Simulation summary

We ran DFT-r2SCAN on LiY2Ti2O5S2 (Immm) (remark: the magnetic order is undecided) and found that its net moment is 0.1 μB/atom.

When intermetallic LaNiSn (P-6m2) is calculated with DFT-r2SCAN, the net moment is 0.0 μB/atom.

When As2 Cd1 Si1 (Pna2₁) is calculated with r²SCAN+rVV10, the net moment is 0.0 μB/atom.

When Ba₆Hf₅TiO₁₈ (barium hafnium titanium oxide) (P-3m1) is calculated with DFT-r2SCAN, the net moment is 0.0 μB/atom.

We ran DFT-r2SCAN on Ta₃NiH (tantalum nickel hydride) (P4₂/mmc) and found that its net moment is 0.0 μB/atom.

When rock-salt HfC (Fm-3m) is calculated with r²SCAN+rVV10, the net moment is 0.0 μB/atom.

When Li2MgPdO3 (Pmm2) is calculated with DFT-r2SCAN, the net moment is 0.0 μB/atom.

We ran DFT-r2SCAN on B1 Ba1 C7 (P-6m2) and found that its net moment is 0.0 μB/atom.

We ran r²SCAN+rVV10 on RbAg₃Se₂ (rubidium silver selenide) (C2/m) and found that its net moment is 0.0 μB/atom.

We ran DFT-r2SCAN on intermetallic LiTi₂Al₃ (Cmmm) (remark: the magnetic order is undecided) and found that its net moment is 0.0 μB/atom.

We ran r²SCAN+rVV10 on ordered AgTe₁.₅S₀.₅ (P-3m1) and found that its net moment is 0.0 μB/atom.

When TiTaH₃ (titanium tantalum hydride) (Cmme) is calculated with DFT-r2SCAN, the net moment is 0.0 μB/atom.

We ran DFT-r2SCAN on BaCu₆As₂ (barium copper arsenide) (P4/mmm) and found that its net moment is 0.0 μB/atom.

We ran DFT-r2SCAN on ThZnGe (thorium zinc germanide) (P6₃/mmc) and found that its net moment is 0.0 μB/atom.

When ordered SnBr₁.₅Cl₁.₅ (R3) is calculated with r²SCAN+rVV10, the net moment is 0.0 μB/atom.

When HfNb₃GaC₃ (hafnium niobium gallium carbide) (P3m1) is calculated with DFT-PBEsol, the net moment is 0.0 μB/atom.

When Ag2 Be1 Si1 Te4 (I-4) is calculated with DFT-r2SCAN, the net moment is 0.0 μB/atom.

We ran r²SCAN+rVV10 on As3 B4 O16 Sb1 (I-4) and found that its net moment is 0.0 μB/atom.

We ran DFT-r2SCAN on Ba1 O3 Te1 (P2₁/m) and found that its net moment is 0.0 μB/atom.

We ran DFT-r2SCAN on CsYS₂ (cesium yttrium sulfide) (P6₃/mmc) and found that its net moment is 0.0 μB/atom.

We ran r²SCAN+rVV10 on Ba1 H1 I1 Se1 (Pnma) and found that its net moment is 0.0 μB/atom.

When rock-salt SnSb (Fm-3m) is calculated with DFT-r2SCAN, the net moment is 0.0 μB/atom.

When intermetallic Na₃Mg₃CuPb₂ (P-62m) is calculated with DFT-r2SCAN, the net moment is 0.0 μB/atom.

We ran DFT-r2SCAN on intermetallic LiGa₂ (Pmma) and found that its net moment is 0.0 μB/atom.